Calculated properties

oxygen vacancy in amorphous mixed Ga–Zn oxide, metal ratio Ga:Zn = 5:1, 174-atom sample no. 3 by HSE06 (relaxed in HSE06) (remark: a learned potential made the glass; not checked against measurements; the RPA puts such levels lower in energy; corrected for the glass's own relaxation) => E_C − ε(+2/0) with each charge state at its lowest-energy site 0.31 eV
stepped (000-1) surface of 4H-SiC (bilayer step height), all other surface sites capped by H, reaction SiH2Cl* + H* → SiH2* + HCl(g) (elimination from an adsorbed fragment; the group's Cl leaves with the other site's H, and its Si atom bonds to that site) at two neighbouring atoms of a step's edge (Si-SiH2Cl and Si-H), 2.62 nm² cell by rev-vdW-DF2//r2SCAN+rVV10 (remark: not checked against measurements) => forward activation energy 2.42 eV, reverse reaction barrier relative to the adsorbed product state 0.42 eV